fluorite-type PtGa2 (Fm-3m), temperature: 300, mass of: Pt, mass: 106.4
functional: Boltzmann equation in r2SCAN, with Pt's mass set to 106.4
average phonon linewidth-to-frequency ratio at room temperature from the r2SCAN Boltzmann transport equation with the mass of one element modified: 2.42 %
off-diagonal share of the phonon thermal conductivity at room temperature from r2SCAN Boltzmann transport with one atomic species assigned a different mass: 2.69 %
four-phonon scattering fraction for heat-carrying modes at room temperature from the Boltzmann transport equation with r2SCAN and an altered atomic mass for one element: 12.3 %
mean free path Λ50 at which the normalized cumulative κ_lat reaches 0.5 (r²SCAN BTE, one element's mass modified, T = 300 K): 16.3 nm